Q: What does MACE-MPA-0 (machine-learned potential) give for MgCdZn4Te6 [Cm]?
A: The volume per atom is 31.8 Å^3/atom.

Q: What does HSE06 give for La$_2$NiPdZn [Imm2]?
A: The calculated band gap is 0.00 eV.

Task: estimate the r²SCAN result for Hf$_2$IrSi$_2$ [C2/m] (under 8 GPa).
Answer: average DOS within approximately ±0.2 eV of the Fermi level 0.413 states/eV per atom

Task: estimate the r2SCAN+D3(BJ) result for WMo$_2$VSe$_8$ [P3m1].
Answer: heat of formation -0.74 eV per atom

Q: What does LDA give for Nb$_2$O$_5$ [P$\bar{1}$] (under 16 GPa)?
A: The harmonic mean of the directional hole effective masses is 1.010 m_0.

Task: estimate the rSCAN result for Ta$_2$CoIrGe$_2$ [Pmc2$_1$] (remark: doubtful: the average over energy may be far from the value at the Fermi level itself, and can even change the other way).
Answer: average DOS within approximately ±0.4 eV of the Fermi level 0.391 states/eV per atom

Task: estimate the PET-OMat-S (machine-learned potential) result for Ta$_3$TiC$_2$Pb$_2$ [P3m1].
Answer: bulk modulus B$_0$ 131 GPa

Task: estimate the r²SCAN result for Li$_4$TeO$_5$ [I4/m].
Answer: calculated minimum direct band gap 3.807 eV